We ran r2SCAN on r2SCAN+rVV10 geometries on a surface Hf atom (bonded to 6 O, and to F of the adsorbate; 1.0 Å below the adsorbate-free surface's top heavy atom; Hf-O 2.00 to 2.36 Å, Hf-adsorbate F 1.97 Å) beside reacted NF3 (split into NO (with O from the slab, on O) and 3 × F (on Hf)) on hydroxylated monoclinic HfO2(001) surface (7.6 bridging OH/nm²) (coverage 0.95 × 10¹⁴ cm⁻²) (remark: other products may be lower) and found that its ground-state Bader charge of Hf is 2.67 e and its q_Bader(Hf) with the core hole (hole charge included) is 2.85 e. When Cd diffusion via vacancies in MoC (P-6m2) (substitutional on the C site, paired with a C vacancy, chemical potentials limited by the elemental phases or spontaneous vacancy formation, competing compounds neglected) is calculated with PBEsol on r2SCAN geometries (remark: the same calculation in r2SCAN missed its lab check; an upper bound; diffusion in real samples may be far faster), the diffusion activation energy at the equilibrium vacancy concentration under Mo-rich conditions is 3.58 eV and the diffusion activation energy at the equilibrium vacancy concentration under C-rich conditions is 4.03 eV. When the reaction CoCp(CO)2 → Co(C5H5)(CO)* + CO (neutral ligand's displacement) on hydroxylated α-Al2O3 substrate, (0001) face, bridging OH site density 15.3 nm⁻² (cell cross-section 1.37 nm² parallel to the surface) is calculated with transition-state theory on rev-vdW-DF2//r2SCAN+rVV10 (remark: not checked against measurements; a spin crossing wasn't calculated; a structure isn't fully relaxed; its electronic state is in doubt), the log k (base 10, s⁻¹) referenced to the adsorbed state, T = 300 °C is -2.3 and the log k (base 10, s⁻¹) referenced to the adsorbed state, T = 400 °C is 0.1. When gaseous MoSCl4 (name: tetrachlorosulfidomolybdenum) is calculated with G0W0@ωB97X-D3(BJ)//ωB97X-D3(BJ) (remark: not checked against measurements), the negative of the energy of occupied level 1 relative to vacuum, counted from the highest, degenerate levels grouped is 10.7 eV, the negative of the energy of occupied level 2 relative to vacuum, counted from the highest, degenerate levels grouped is 11.0 eV, the negative of the energy of occupied level 3 relative to vacuum, counted from the highest, degenerate levels grouped is 11.5 eV, the negative of the energy of occupied level 4 relative to vacuum, counted from the highest, degenerate levels grouped is 12.5 eV, the negative of the energy of occupied level 5 relative to vacuum, counted from the highest, degenerate levels grouped is 12.8 eV and the negative of the energy of occupied level 6 relative to vacuum, counted from the highest, degenerate levels grouped is 13.5 eV.